Simulation summary

## complex of one nitrogen vacancy and 2 fluorine atoms near the interface of Si₃N₄ on the polar surfaces of Al₀.₂₅Ga₀.₇₅N, interface 1: metal-face Al₀.₂₅Ga₀.₇₅N(0001)/Si₃N₄, 1.4 Å into Al₀.₂₅Ga₀.₇₅N
r²SCAN results
remark: one site in one model; a metastable level in HSE06; the same calculation in HSE06 missed its lab check
0/-1 trap level above the Al₀.₂₅Ga₀.₇₅N valence band edge: 2.12 eV